With r2SCAN meta-GGA, we obtain for HfZrRhCu (Amm2) an interband ε2 (3 eV) of 14 and an interband ε2 (5 eV) of 10. With r2SCAN meta-GGA, we obtain for the 99Ru nuclear gamma resonance (NGR) spectrum of RuIr$_2$ (Immm, no. 71) an isomer shift against Ru metal (Ru) of -0.15 mm/s, a quadrupole coupling (Ru) of -0.03 mm/s, a field gradient Vzz (Ru) of -0.42 ×10²¹ V/m² and a field gradient's asymmetry (Ru) of 0.14. With r2SCAN meta-GGA, we obtain for half-Heusler HfPdSn (F$\bar{4}$3m, no. 216) a gap slope with pressure of 5.2 meV/GPa, a calculated gap slope with log volume of -0.71 eV, a calculated least direct gap slope with log volume of -0.42 eV and a hydrostatic bulk modulus of 135 GPa. Calculations on TlRhF$_6$ (C2/m, no. 12) with r2SCAN+rVV10 shifted to the HSE06 gap yield a calculated onset above band gap of 0.23 eV, an onset of direct absorption at 10 per μm of 3.15 eV, a direct absorption at 589 nm of 0.00 per μm and an efficiency of an ideal solar cell 0.5 μm thick by direct absorption of 5.8 %. With r2SCAN+rVV10, we obtain for Ba2SrLaSe4 (P2/m) an elastic constant (C44) of 42.4 GPa, an elastic constant (C55) of 41.2 GPa, an elastic constant (C66) of 29.9 GPa, an elastic constant (C15) of -16.0 GPa, an elastic constant (C25) of 16.6 GPa and an elastic constant (C35) of -0.2 GPa. With r2SCAN meta-GGA, we obtain for BaAg(SO$_4$)$_2$ (P$\bar{1}$, no. 2) a distance to the next valence band of its spin of 0.01 eV. With r2SCAN meta-GGA, we obtain for SrFeCoSi$_2$ (I$\bar{4}$m2, no. 119) a wavelength (dip in reflectance) of 440 nm and a reflectance (dip in reflectance) of 37 %. Calculations on Sc$_{11}$Mg$_9$Zn$_4$ (Cmmm, no. 65) with r2SCAN meta-GGA yield a net moment of 0.00 μB per atom.